Computed values

Calculations on magnesium- and tungsten-codoped wurtzite AlN, with 6.25% and 2.08% of cation sites occupied, respectively (stress-free, one quasi-random Al44Mg3WN48 cell, uniform polarization reversal through the layered hexagonal structure) with r2SCAN (remark: the same calculation in r2SCAN+rVV10 missed its lab check; real films switch at far lower fields) yield an intrinsic coercive field from the maximum slope of the switching path, forward of 26.2 MV/cm and a theoretical intrinsic coercivity from the steepest slope of the polarization-reversal path, backward of 27.6 MV/cm.

With transition-state theory on RPBE with r2SCAN+rVV10's prefactor, we obtain for an isolated Mg adatom at the B-type step (triangular microfacet) on Ir(111) (remark: the same calculation in r2SCAN+rVV10 missed its lab check on barriers; only a scale, as the barrier is under 3 kT) a per-path rate constant for adatom hopping on the terrace at 250 °C of 2.1e+11 s⁻¹ and a per-path rate constant for adatom hopping on the terrace at 400 °C of 3.8e+11 s⁻¹.

Calculations on Hf(NEtMe)4 adsorbed on bare GaN(10-10) (coverage 0.55 per nm², intact) with r2SCAN+rVV10 (remark: partly dissociated, with a bond stretched by over 18%) yield a closest bonding distance of adsorbate Hf to surface N of 2.15 Å, a closest bonding distance of adsorbate N to surface Ga of 1.98 Å, a largest change in Hf-N bond length on adsorption of 0.369 Å, a largest change in C-N bond length on adsorption of 0.047 Å and a largest change in C-H bond length on adsorption of -0.013 Å.

Calculations on the reaction CoO(Cp)* → Co(Cp)* + O* on Co(0001) with harmonic transition-state theory on optB88-vdW//rev-vdW-DF2 (remark: the same calculation in rev-vdW-DF2 missed its lab check on barriers) yield a log10 of the forward rate coefficient in s⁻¹ at 200 °C of 8.6, a log10 of the forward rate coefficient in s⁻¹ at 300 °C of 9.4, a log10 of the forward rate coefficient in s⁻¹ at 400 °C of 9.9 and a log10 of the site-normalized backward rate constant in s⁻¹ at unit coverages, 300 °C of 8.9.

With r2SCAN+rVV10, we obtain for the etch step (*C)2(*CH)CH + H2O(g) → (*C)2(*CH)C(OH) + H2(g) (H2O replacing H) on C(100)-(2×1):H diamond with one H per dimer C (1.01 nm² cell) a new C-O bond length in the product of 1.42 Å.

With RPBE at r2SCAN's lattice, we obtain for the complex formed by hydrogen at an interstitial site and a magnesium substitutional on gallium in Ga1 P1 (charge 0, Cs symmetry) (remark: the cell may be too small) a bond length r(H–P) at the defect centre (64-site cell, one-point Brillouin-zone sampling) of 1.433 Å and a bond length r(Mg–H) at the defect centre (64-site cell, one-point Brillouin-zone sampling) of 1.908 Å.

Calculations on dissolved Sb in CuAl2 (space group I4/mcm) (rich limits set by the pure elements or spontaneous vacancies, ignoring other compounds) with r2SCAN (remark: this method missed its lab check; this route is in doubt) yield an activation energy for Al-vacancy-mediated diffusion at equilibrium under Cu-rich conditions, referenced to the most stable site of 1.55 eV and an equilibrium activation energy for diffusion by the Al vacancy mechanism, relative to its most stable site (Al-rich limit) of 1.79 eV.

Calculations on the 6-cation-layer unsupported (101) slab of anatase TiO<sub>2</sub> (space group I41/amd) (2×1 cell, bare, doped with 1 Si for Ti per 39 Å² cell, dopants in the second cation layer) with r2SCAN+rVV10 (remark: not checked against measurements) yield a solution energy (taking up α-cristobalite and giving off rutile TiO2) of 0.821 eV per Si and an E<sub>vac</sub> offset change vs. undoped film (dopant-side face − far face) of 0.00 eV.

Calculations on the reaction cyclo[C(CHCH2)CHCHCHCH]* → cyclo[C(CCH2)CHCHCHCH]* + H* on Ru/Si-terminated CsCl-type RuSi(110) precovered with 14.4 Si per nm² (0.97 nm² cell) with harmonic transition-state theory on r2SCAN+rVV10//rev-vdW-DF2 (remark: the same calculation in rev-vdW-DF2 missed its lab check on clean surfaces' barriers; the surface itself rearranges; the barrier may be too high, as the path starts above the reactants' lowest state; the layer rearranges into a higher form than its reference, and a lower one may exist) yield a log10 of the site-normalized backward rate constant in s⁻¹ at unit coverages, 300 °C of 1.2.

With HSE06-D3(BJ)//r2SCAN+rVV10 with a CCSD(T) cluster correction, we obtain for the etch step (*O)3SiF + HF(g) + H2O(g) → (*O)2SiF2 + *OH + H2O(g) (HF breaking the Si-O back bond, with H2O as the proton's relay; once the site has reacted with 1 HF) on bare (0001) surface of α-quartz SiO<sub>2</sub>, capped by siloxane (Si–O–Si) bridges (1.44 nm² cell) (remark: not checked against measurements) an E<sub>coads</sub> (both molecules before reaction, negative when bound) of -0.71 eV, a reaction energy from separated reactants to separated products of 0.28 eV and an E(adsorbed products) − E(separated reactants) of -0.16 eV.

With r2SCAN on r2SCAN+rVV10 geometries, we obtain for a surface O atom (bonded to H and Hf, and to Ti of the adsorbate; 0.1 Å above the adsorbate-free surface's top heavy atom) beside intact adsorbed TiF4 on monoclinic HfO<sub>2</sub>(-111) hydroxylated to 2.3 bridged and 2.3 terminal OH groups/nm² (coverage 0.76 per nm²) a Bader charge on O in the ground state of -1.25 e and an atoms-in-molecules (AIM) charge on O with the core vacancy present and its charge counted of -0.81 e.

Calculations on an ordered alloy with La on 1 of 16 Cu sites in Cu (space group Fm-3m) (neutral Cu15La cell of symmetry Im-3m, in tension along [110], other stresses relaxed) with r2SCAN yield an ε<sub>trans</sub> (⊥ load, ⊥ [001]) at ε<sub>axial</sub> = +1% of 0.2 %, an ε<sub>trans</sub> (⊥ load, ⊥ [001]) at ε<sub>axial</sub> = +2.5% of 0.5 %, an ε<sub>trans</sub> (⊥ load, ⊥ [001]) at ε<sub>axial</sub> = +3.8% of 0.8 %, an ε<sub>trans</sub> (⊥ load, ⊥ [001]) at ε<sub>axial</sub> = +4.4% of 1.0 %, an ε<sub>trans</sub> (⊥ load, ⊥ [001]) at ε<sub>axial</sub> = +5% of 1.1 % and an ε<sub>trans</sub> (⊥ load, ⊥ [001]) at ε<sub>axial</sub> = +5.6% of 1.3 %.

Calculations on F on O's site next to a vacancy of O in ZrSiO4 (space group I41/amd) (charge 0, spin 1/2, about Cs symmetry, nucleus: O with 1 Si at 1.63 Å and 2 Zr at 2.14 to 2.26 Å, 3.05 Å from the atom with the most spin, mean of 2 alike) with r2SCAN on HSE06 geometries (remark: this charge is never the stable one) yield a net spin within the atom's Voronoi cell of 0.048 electrons.

Calculations on an O atom (bonded to 3 In; 3.13 Å from the defect) at interstitial H (charge -1; as H on metal; nearest metals Zn at 1.7 Å, In at 1.9 Å, In at 3.1 Å, Zn at 3.2 Å and In at 3.2 Å) in amorphous multicomponent oxide with In, Ga and Zn cations in a mole ratio of 4:1:1 with r2SCAN (remark: not checked against measurements; a learned potential made the glass; usually not the lowest form at this charge; without the cell's charged background, about 0.2 eV higher per unit of positive charge; with the core hole its sign may differ) yield an initial-state ΔBE(O 1s) vs. the O mean in the defect-free film of -0.07 eV and an initial-state chemical shift of the O 1s XPS binding energy from the same atom's defect-free value of 0.21 eV.

With r2SCAN molecular dynamics, we obtain for the recoil ejection of Zn from the surface of fluorinated wurtzite ZnO(0001), with 5.6 bridging F per nm² (kick along the outward normal to the Zn atom, which has 3 Zn-O and 2 Zn-F bonds to the surface and lies 1.10 Å below the highest atom, 1.08 nm² cell at 0 K) (remark: not checked against measurements; may be off, as the trajectory didn't conserve energy well; it passes close to another atom) an E<sub>th</sub> (Zn ejected as ZnF<sub>2</sub>) of 5.68 eV.

Calculations on a bilayer of SnSSe (Se-Sn-S from the bottom) on SnS2 sliding from AbC AbC to AbC BcA stacking (sites lettered from the bottom, anions in capitals, strained to a common lattice) with rev-vdW-DF2 (remark: not checked against measurements) yield a lattice parameter of 3.715 Å, a change in the vacuum-to-vacuum electric potential difference, top minus bottom of -79.6 mV and a 2D ferroelectric polarization (half the magnitude of the out-of-plane dipole change per area on switching) of 0.352 pC/m.

Calculations on interstitial H (charge -1) in amorphous In-Ga-Zn oxide (In:Ga:Zn = 2:3:1) with r2SCAN (remark: not checked against measurements; a learned potential made the glass; with the core hole its sign may differ; some sites aren't minima in HSE06; some sites include a lasting rearrangement of the glass; most sites probably have a lower form) yield a 1σ of ΔE<sub>B</sub>(O 1s, initial state) over 32 sites, each averaged over O within 4 Å of the defect, referenced to those atoms without the defect of 0.10 eV.

Calculations on perovskite BaZrO3 with 1 Ca for Zr and 1 O vacancy in 8 formula units (lowest arrangement found, stress-free, space group Pm, pseudocubic axes a ≤ b ≤ c) with PBEsol (remark: the same calculation in PBEsol on the r2SCAN+rVV10 structure missed its lab check) yield an optical relative permittivity parallel to a of 4.75, an ε<sub>∞</sub> (E ∥ b) of 4.72 and an ε^∞_cc of 4.80.

Calculations on TS2 for Ti–O cleavage in Ti(OH)F<sub>2</sub>-OTi(OH)<sub>3</sub> (TiO<sub>2</sub> cluster model) by HF + H<sub>3</sub>O⁺ in water (3 further explicit waters, etchant at 1 mol/L, its parts already together, a path on which the metal first binds the new group; at this point: 2 H transfers) with ωB97M-V/SMD//B3LYP-D4 yield a Wiberg bond order between the central Ti and the leaving O of 0.60, a charge of the central Ti in Knizia's intrinsic atomic orbital scheme of 1.64 e and an intrinsic atomic orbital (IAO) charge of the departing oxygen of -0.76 e.

Calculations on an In atom (with a share of the trapped electrons; neighbours O at 2.06, 2.13 and 2.15 Å; nearest metal In at 2.73 Å; 2.67 Å from the defect) at interstitial H (charge -1; as a hydroxyl; nearest metals Zn at 2.6 Å, In at 2.7 Å, Ga at 2.8 Å, Zn at 2.8 Å and In at 2.8 Å) in amorphous In-Ga-Zn oxide (In:Ga:Zn = 5:1:6) with r2SCAN (remark: not checked against measurements; a learned potential made the glass; it may ionize in a larger cell; metals trap two of the electrons, and in HSE06 such forms are almost never as stable as charge +1; without the cell's charged background, about 0.2 eV higher per unit of positive charge; with the core hole its sign may differ) yield an initial-state ΔBE(In 1s) vs. the In mean in the defect-free film of -0.01 eV and an initial-state chemical shift of the In 1s XPS binding energy from the same atom's defect-free value of -0.31 eV.

Calculations on an O atom (of a hydroxyl; neighbours Ga at 1.85 Å (which has 4 O), Zn at 1.97 Å (4 O); H at 0.984 Å; 0.98 Å from the defect) at interstitial H (charge +1; as a hydroxyl; nearest metals Ga at 2.4 Å, Zn at 2.5 Å, Ga at 2.6 Å, Zn at 3.1 Å and Zn at 3.1 Å) in amorphous GaZnO_x (Ga/Zn = 1/1) with LAK on r2SCAN geometries (remark: such values missed their lab check; a learned potential made the glass; includes a lasting rearrangement of the glass; the sign means little, as η is near 1) yield a ¹⁷O quadrupole coupling constant (C_Q) of -6.24 MHz and an electric field gradient asymmetry parameter of 0.84.

Calculations on an O atom (bonded to 1 In, 1 Ga and 1 Zn; 3.84 Å from the defect) at interstitial H (charge +1; as a hydroxyl; nearest metals Zn at 2.4 Å, Ga at 2.7 Å, Zn at 2.8 Å, Ga at 2.8 Å and Zn at 2.9 Å) in a-InGaZnO<sub>4</sub> at a low density of 5.53 g/cm³ with r2SCAN (remark: such values missed their lab check; a learned potential made the glass) yield a ¹⁷O quadrupole coupling constant (C_Q) of 5.68 MHz and an electric field gradient asymmetry parameter of 0.43.

With HSE06, we obtain for Be on Si's site next to Cl on C's site in 4H-SiC (space group P63mc) (4H polytype, charge 0, spin 1/2, on the hexagonal site of C and the quasi-cubic site of Si, about C1 symmetry, nucleus: C with 4 Si at 1.86 to 1.90 Å, 4.38 Å from the atom with the most spin) a principal ¹³C hyperfine coupling constant of smallest magnitude of 25.8 MHz, a principal ¹³C hyperfine coupling constant of intermediate magnitude of 26.0 MHz, an A(¹³C) principal value (largest in magnitude) of 28.8 MHz and a core contribution to A<sub>iso</sub>(¹³C) of -0.22 MHz.

Calculations on an F atom (bonded to 3 Mg of the surface) of reacted XeF2 (split into Xe (with no bond to the surface) and 2 × F (on Mg)) on pristine MgO(100) (coverage 0.71 per nm²) with r2SCAN ΔSCF on r2SCAN+rVV10 geometries (remark: not checked against measurements; other products may be lower) yield a chemical shift ΔE<sub>b</sub> of the fluorine 1s binding energy relative to fluorine bonded to xenon in XeF<sub>2</sub> vapour of -1.91 eV, an initial-state contribution to the F 1s core-level shift relative to F bonded to Xe in gas-phase XeF<sub>2</sub> of -1.35 eV and a final-state component ΔE<sub>final</sub> of the F 1s shift from F bonded to Xe in XeF<sub>2</sub> gas of -0.56 eV.